Simulation summary

Q: What does r²SCAN give for Ca2RuIn (space group Pmma)?
A: The density ρ is 4.44 g/cm³, the decomposition energy (negative if stable) is 194 meV/atom, the energy of cohesion is 3.37 eV per atom and the N(EF) is 0.74 per eV per atom.

Q: What does r²SCAN give for W2In3O10 (space group I222)?
A: The density ρ is 7.44 g/cm³ and the energy of cohesion is 5.47 eV per atom.

Task: estimate the r²SCAN+rVV10 result for Ir2SiO7 (space group C2/c).
Answer: density ρ 9.13 g/cm³, decomposition energy (negative if stable) 117 meV/atom, energy of cohesion 5.39 eV per atom and N(EF) 0.20 per eV per atom

Task: estimate the r²SCAN result for SrTa3O4 (space group I4/mcm).
Answer: density ρ 10.11 g/cm³, decomposition energy (negative if stable) 391 meV/atom, energy of cohesion 6.81 eV per atom and N(EF) 0.31 per eV per atom

Q: What does r²SCAN give for PtNi2Fe4 (space group Cmmm)?
A: The density ρ is 10.47 g/cm³, the decomposition energy (negative if stable) is 21 meV/atom, the energy of cohesion is 4.96 eV per atom and the N(EF) is 0.65 per eV per atom.

Q: What does r²SCAN give for MoTiN2 (space group P63/mmc)?
A: The density ρ is 7.33 g/cm³, the decomposition energy (negative if stable) is 202 meV/atom, the energy of cohesion is 6.01 eV per atom and the N(EF) is 0.69 per eV per atom.

Q: What does r²SCAN give for SnZnV6 (space group Pmm2) (spin-restricted)?
A: The density ρ is 7.07 g/cm³, the energy of cohesion is 4.03 eV per atom and the N(EF) is 1.144 per eV per atom.

Task: estimate the r²SCAN+rVV10 result for ordered Bi2Te0.5S2.5 (space group Pmn21).
Answer: density ρ 6.91 g/cm³, decomposition energy (negative if stable) 28 meV/atom and energy of cohesion 3.20 eV per atom

Q: What does r²SCAN give for CaY2ZrO6 (space group R3)?
A: The density ρ is 4.82 g/cm³ and the energy of cohesion is 6.99 eV per atom.

Task: estimate the r²SCAN result for MoN2 (space group P63/mmc).
Answer: density ρ 7.26 g/cm³, decomposition energy (negative if stable) 30 meV/atom and energy of cohesion 5.47 eV per atom

Q: What does r²SCAN+U+rVV10 give for BiNi2AlO6 (space group Pna21)?
A: The density ρ is 6.78 g/cm³ and the decomposition energy (negative if stable) is 35 meV/atom.

Q: What does r²SCAN+rVV10 give for GaSiAsO5 (space group P21/c)?
A: The density ρ is 3.75 g/cm³, the decomposition energy (negative if stable) is 150 meV/atom and the energy of cohesion is 5.22 eV per atom.

Task: estimate the r²SCAN result for PbTcNa2 (space group P-6m2).
Answer: density ρ 5.76 g/cm³, decomposition energy (negative if stable) 49 meV/atom, energy of cohesion 2.94 eV per atom and N(EF) 0.48 per eV per atom

Q: What does r²SCAN+rVV10 give for NiGa2Nb8Te8 (space group I222)?
A: The density ρ is 6.99 g/cm³, the decomposition energy (negative if stable) is 25 meV/atom, the energy of cohesion is 4.99 eV per atom and the N(EF) is 0.54 per eV per atom.

Q: What does r²SCAN give for CoSn (space group P63/mmc)?
A: The density ρ is 8.53 g/cm³, the energy of cohesion is 3.91 eV per atom and the N(EF) is 0.507 per eV per atom.

Q: What does r²SCAN+rVV10 give for Mg3O2S (space group Immm)?
A: The density ρ is 3.06 g/cm³, the decomposition energy (negative if stable) is 83 meV/atom and the energy of cohesion is 4.87 eV per atom.